Calculations on an In atom (neighbours O at 2.14, 2.16, 2.19, 2.22, 2.23 and 2.36 Å; nearest metal Ga at 3.00 Å; 4.99 Å from the defect) at an O vacancy (charge +1; the missing O was bonded to 1 In and 2 Zn; nearest metals Zn at 2.1 Å, Zn at 2.2 Å, In at 2.2 Å, Zn at 3.5 Å and In at 5.0 Å) in low-density amorphous structure of InGaZnO₄ at 5.24 grams per cubic centimetre with HSE06 on r2SCAN geometries (remark: not checked against measurements; a learned potential made the glass; this method's Ga and In couplings were 30 to 70% too small in two measured radicals; the isotropic part lacks core polarization; this form is never the stable one in HSE06) yield an A_iso(¹¹⁵In) of 286 MHz, a ¹¹⁵In hyperfine coupling tensor principal component (smallest in magnitude) of 281 MHz, an A_mid(¹¹⁵In) (hyperfine principal value of intermediate magnitude) of 281 MHz and a ¹¹⁵In hyperfine coupling tensor principal component (largest in magnitude) of 296 MHz.